| formula | space group | system | theory | result |
|---|---|---|---|---|
| Bi2As2SeTe2S3 | - | sheet, on the lattice of Bi2Sb2SeTe2S3 | PBE+D4 | ionization potential 5.31 eV |
| marcasite FeS2 | Pnnm | +2% biaxial strain in the (001) plane | HSE06 hybrid DFT | calculated minimum direct band gap 2.640 eV |